[r2SCAN, intrinsic part, bands filled at 300 K] Cu6ZnAl3 intermetallic [P2_1/m]: spin-Hall conductivity (SHC) at the r²SCAN level = 95 ħ/e S/cm